* Pb2Mn3O8 (R-3m), (0001) surface: r2SCAN+U+rVV10 surface formation energy 0.20 J m⁻²
* Ag2SiTe3 (Cc), (111) surface: r2SCAN surface formation energy 0.27 J m⁻²
* BaZnS2 (P3121), (02-21) surface: r2SCAN surface formation energy 0.53 J m⁻²
* tetragonal ordered Mg0.4Cd0.6Se (I-4m2), (101)-oriented surface: r2SCAN+rVV10 surface formation energy 0.61 J m⁻²